Calculated properties

Formula	Space group	Theory	Result
rhombohedral intermetallic YMgNi$_4$Sn$_2$	R-3m	r2SCAN meta-GGA	electric field gradient V$_{zz}$ at Sn 10.2 ×10²¹ V/m²; EFG asymmetry parameter η at the Sn site 0.00
monoclinic Sc$_6$GeSe$_5$	C2/m	r2SCAN meta-GGA	elastic tensor component C$_{46}$ 20.0 GPa